Simulation summary

compound & space group & system & theory & remark & result \\
\hline
Mg4Y5Ag & No. 123 & - & r2SCAN+D3(BJ)-ATM & - & density of states within about 0.4 eV of the Fermi level 0.922 states/eV per atom \\
Zn3Mo2O9 & P21/m & Sc substituting for Mo (site 2 of 2), 1 in 4 & r2SCAN & - & calculated widest gap near the Fermi level 2.206 eV; calculated gap between filled and empty levels 0.093 eV \\
Y3Sc2InN6 & No. 12 & point defect Hf_{Y} (site 1 of 2), 1 in 9 & r2SCAN & - & calculated widest gap near the Fermi level 1.064 eV; calculated gap between filled and empty levels 0.000 eV \\
Y4SiSe3 & I4/mmm & neutral Si vacancy, 32-atom cell & r2SCAN+SOC & - & density of states within about 0.4 eV of the Fermi level 0.404 states/eV per atom \\
Pb2SnSTe2 & No. 164 & point defect N_{S}, 1 in 4 & HSE06 & - & calculated widest gap near the Fermi level 0.414 eV; calculated gap between filled and empty levels 0.000 eV \\
BaMnRhP2 & No. 119 & point defect Fe_{Mn}, 1 in 5 & PBEsol+DMFT & - & largest lasting moment of a d shell in the paramagnet 0.571 μB; largest instantaneous moment of a d shell 2.073 μB \\
In3Ga3SeTe5 & No. 8 & ultrathin sheet, 1 layer & r2SCAN+D4 & doubtful & ionization energy 5.3 eV \\
La3NiIn3Ge2 & No. 189 & - & r2SCAN & - & volume 24 Å³/atom \\
WPd3Au & No. 8 & - & r2SCAN & - & volume 15 Å³/atom \\
Ag2Cu4Al (11-20) & No. 160 & 5.5 Å film & optB88-vdW & doubtful: it includes the strain energy of another functional's geometry & surface energy 1.4 J/m2 \\
LiAgSb2O4 & Pm & - & vdW-DF2 & - & volume 18 Å³/atom \\
TaIrNiZn (1 0 0) & No. 119 & 3.9 Å film & MVS & - & density of states within about 0.2 eV of the Fermi level 0.434 states/eV per atom \\